DFT results

ZrPtGa (P6_3/mmc) by HSE06 -> theoretical bandgap energy 0.00 eV
AlCl2I (C2/m), keeping the GaCl2I lattice by rVV10 -> theoretical bandgap energy 3.30 eV
Ba4PbO5 (I4), (001) biaxial strain, ε = +2% by HISS+SOC -> theoretical bandgap energy 3.88 eV
AgRu7 (P4/mmm), keeping the AgCu7 lattice by HSE06 -> theoretical bandgap energy 0.00 eV